Calculated properties

[MACE-MPA-0 (machine-learned potential)] Zr4Zn2InGa (Cmmm) (remark: doubtful): energy relative to the composition-weighted average of Zr2ZnIn and Zr2ZnGa in their I4/mmm forms = 9.761 meV per atom